DFT results

Am2O(PO4)2 (space group Cmce) / DFT-r2SCAN / E above hull: 47 meV per atom / cohesive energy (E<sub>coh</sub>): 5.56 eV atom⁻¹ / density: 5.84 g cm⁻³ / heat of formation with spin-orbit effects included: -2.786 eV atom⁻¹
Cd1 Ge1 Te4 Tl2 (space group #121) / r2SCAN+rVV10 / average electron effective mass: 0.24 m0
Mn12Zn4CN3 (space group P4/mmm) / DFT-r2SCAN / electronic density of states at the Fermi level N(E<sub>F</sub>): 0.41 per eV per atom
Bi2 Cu1 Ir1 O8 (space group #65) / DFT-r2SCAN / magnetic moment per atom: 0.18 Bohr magnetons per atom
Ru4 Sn1 Ti3 (space group #47) / DFT-r2SCAN / average Bader volume per Ti atom: 9.2 Å3 / average Bader volume per Ru atom: 19.1 Å3 / average Bader volume per Sn atom: 15.3 Å3
Mg1 Ti1 Zn6 (space group #123) / DFT-r2SCAN / ΔE<sub>f</sub>: -0.11 eV atom⁻¹
Cu4 Ge4 La3 (space group #71) / DFT-r2SCAN / electronic density of states at the Fermi level N(E<sub>F</sub>): 0.38 per eV per atom
Th6Mg23 (space group Fm-3m) / DFT-r2SCAN / average Bader volume per Th atom: 39.0 Å3 / average Bader volume per Mg atom: 21.6 Å3
Mo2 Se4 Te2 W1 (space group #156) / r2SCAN+rVV10 / Mo–Se nearest-neighbor distance: 2.54 Å / W–Te nearest-neighbor distance: 2.70 Å
klockmannite copper monoselenide (space group #194) / DFT-r2SCAN / Drude plasma frequency: 3.29 eV / √⟨v_F²⟩: 5.34 ×10⁵ m/s / product of resistivity and mean free path: 24.6 ×10⁻¹⁶ Ω m² / minimum plasma frequency: 1.49 eV / highest plasma frequency ω<sub>p</sub> in any direction: 3.88 eV / ρ<sub>0λ</sub> along the best axis: 17.7 ×10⁻¹⁶ Ω m²
La8RuAu2C (space group P-1) / DFT-r2SCAN / total spin magnetic moment with spin-orbit coupling: 1.34 μB per formula unit
Mg1 O20 Se8 Zn4 (space group #1) / DFT-r2SCAN / atomic volume: 13.5 A^3/atom
Be2 H2 Li1 P1 (space group #11) / DFT-r2SCAN / energy separation between the two highest valence bands: 0.13 eV
C14H13CoNO7 (space group P-1, No. 2) / r2SCAN+rVV10 / average electron effective mass: 3.20 m0
Ca2InBiSb (space group P21/m) / r2SCAN+rVV10 / Drude plasma frequency: 4.10 eV / √⟨v_F²⟩: 10.6 ×10⁵ m/s / product of resistivity and mean free path: 32.0 ×10⁻¹⁶ Ω m² / minimum plasma frequency: 0.53 eV / highest plasma frequency ω<sub>p</sub> in any direction: 5.18 eV / ρ<sub>0λ</sub> along the best axis: 20.2 ×10⁻¹⁶ Ω m²
Li6 Mn1 S4 (space group #137) / r2SCAN shifted to the HSE06 gap / refractive index at 589 nm (E ⊥ c): 2.03 / refractive index along the c axis at 589 nm: 2.00
Ag<sub>3</sub>AsO<sub>4</sub> (silver orthoarsenate) (space group #218) / r2SCAN + SOC / valence-band spin splitting Δ<sub>v</sub>: 0.00 meV / spin splitting of the conduction band: 0.00 meV
Au5 Ca4 Ge2 (space group #10) / DFT-r2SCAN / real part ε<sub>1</sub> of the complex permittivity for 633 nm light: -9.2 / dielectric loss factor ε″ at 633 nm wavelength: 13
Na3HPo (space group Pm-3m) / r2SCAN shifted to the HSE06 gap + SOC / α<sub>direct</sub> at λ = 589 nm: 0.00 per μm / limiting efficiency of a 0.5-micrometre-thick solar cell based on the direct absorption spectrum: 15.4 %
Ba2 Mo1 O6 Zn1 (space group #225) / DFT-r2SCAN / energy separation between the two highest valence bands: 0.00 eV
PbTiSiO5 (space group C2/c) / r2SCAN shifted to the HSE06 gap / photon energy at which the direct absorption coefficient reaches 1 μm⁻¹: 3.46 eV / calculated optical absorption onset relative to E<sub>g</sub>: 0.26 eV / photon energy at which the direct absorption coefficient reaches 10 μm⁻¹: 3.68 eV / α<sub>direct</sub> at λ = 589 nm: 0.00 per μm / limiting efficiency of a 0.5-micrometre-thick solar cell based on the direct absorption spectrum: 1.6 %
Cd1 Cs2 Sb2 Zn1 (space group #72) / r2SCAN+rVV10 / 400–700 nm absorption cross section per volume of a sphere in water in the small-particle limit: 7.6 μm²/μm³ / 700–1350 nm absorption cross section per volume of a sphere in water in the small-particle limit: 1.3 μm²/μm³
B3 Ir3 Sc1 (space group #176) / DFT-r2SCAN / 400–700 nm absorption cross section per volume of a sphere in water in the small-particle limit: 12 μm²/μm³ / 700–1350 nm absorption cross section per volume of a sphere in water in the small-particle limit: 5.4 μm²/μm³
Au1 S2 Sc1 (space group #12) / DFT-r2SCAN / average electron effective mass: 0.47 m0